Ge4SeS3 in R3m by GLLB-SC → hole effective mass (harmonic mean over directions) 0.173 mₑ